According to DFT (PBEsol), MgZnP$_2$C$_2$ [Pmm2] has a crystallographic density D$_x$ of 2.965 g/cm³, a mean nearest-neighbour (NN) spacing of 1.901 Å, a unit-cell edge length a of 2.577 Å, a lattice constant b of 4.118 Å, a c lattice constant of 9.271 Å and a Zn-site bond length averaged over the 6 nearest neighbours of 2.547 Å.

According to DFT (PBEsol), Mg4CdHgAs4 [Pm] has a crystallographic density D$_x$ of 5.502 g/cm³, a mean nearest-neighbour (NN) spacing of 2.699 Å, a unit-cell edge length a of 6.817 Å, a lattice constant b of 4.274 Å, a c lattice constant of 7.354 Å and an interaxial angle β in the conventional cell of 90.36 deg.

At the DFT (PBEsol) level, AlHf$_2$NbO$_8$ [Cmm2] shows a crystallographic density D$_x$ of 7.391 g/cm³, a mean nearest-neighbour (NN) spacing of 1.966 Å, a unit-cell edge length a of 6.588 Å, a lattice constant b of 6.682 Å, a c lattice constant of 6.174 Å and an Al-site bond length averaged over the 6 nearest neighbours of 1.950 Å.

At the DFT (PBE) level, TiSi$_2$N$_4$ [I$\bar{4}$2d] shows a crystallographic density D$_x$ of 3.525 g/cm³, a mean nearest-neighbour (NN) spacing of 1.791 Å, a unit-cell edge length a of 6.780 Å, a c lattice constant of 6.560 Å and a Ti-site bond length averaged over the 4 nearest neighbours of 1.931 Å.